DFT results

freestanding HfO$_{2}$ membrane with (112) faces and 3 cation layers, derived from the tetragonal P42/nmc polymorph, hkl relative to a 3.6 Å × 3.6 Å × 5.2 Å cell, unpassivated, symmetry enforced by r²SCAN on r²SCAN+rVV10 geometries (remark: not checked against measurements) -> parent-crystal ΔE vs. bulk monoclinic (P21/c) 147.5 meV per cation
freestanding Hf$_{0.5}$Zr$_{0.5}$O$_{2}$ membrane with (110) faces and 6 cation layers, derived from the tetragonal P42/nmc polymorph, indexing cell: 3.6 × 3.6 × 5.2 Å, cation order: alternating Hf/Zr planes, adsorbates: none by LDA on r²SCAN+rVV10 geometries (remark: not checked against measurements) -> parent-crystal ΔE vs. bulk monoclinic (P21/c) 84.7 meV per cation
vacuum-separated ZrO$_{2}$ (001) slab containing 6 cation planes and constructed from the non-centrosymmetric orthorhombic structure (space group Pca2_1), polar axis c, with 1 × (O²⁻ added on the positive face and O²⁻ taken off on the negative face) per 27 Å² cell, faces named by its polarization as cut by r²SCAN on r²SCAN+rVV10 geometries (remark: not checked against measurements) -> parent-crystal ΔE vs. bulk monoclinic (P21/c) 50.0 meV per cation